Q: What does rev-vdW-DF2 give for the HCOOH* → HCO* + OH* step on p-cymene-precovered Ru(0001) (0.6 cymene nm⁻²) (1.59 nm² cell, cymene: p-cymene)?
A: The r(C···O) of the scissile bond in the transition structure is 1.93 angstrom, the ν‡ (magnitude of the imaginary frequency, fixed slab) is 285 cm-1, the net Bader charge of the adsorbate at the transition state is -0.80 e and the zero-point energy correction to the forward activation energy is -0.05 eV.